Computed values

a-InGaZnO$_{4}$ (cooling rate 3 K/ps), O atom (bonded to 1 In, 2 Ga and 1 Zn; to 2 Ga and 1 Zn without the defect; 3.83 Å from the defect) at an O vacancy holding one H (charge -1; as H on metal; the missing O was bonded to 2 In, 1 Ga and 1 Zn; nearest metals In at 1.3 Å, In at 2.1 Å, Ga at 2.3 Å, Zn at 2.7 Å and Ga at 3.4 Å) / DFT (r2SCAN) (remark: not checked against measurements; a learned potential made the glass; metals trap two of the electrons, and in HSE06 such forms are almost never as stable as charge +1; without the cell's charged background, about 0.2 eV higher per unit of positive charge; with the core hole its sign may differ) / initial-state O 1s binding-energy shift (relative to its element's mean in the defect-free film) 0.71 eV / initial-state O 1s binding-energy shift (relative to the same atom without the defect) 0.56 eV